Computed values

single fluorine adatom supported on monolayer SnS2 in the 1T phase / r2SCAN+rVV10 / distance to the nearest S atom (at the easiest hop's saddle) 2.25 Å / height above the clean surface's outermost atom (at the easiest hop's saddle) 1.12 Å / Bader charge (at the easiest hop's saddle) -0.51 e / magnitude of its Hirshfeld spin moment (at the easiest hop's saddle) 0.36 μB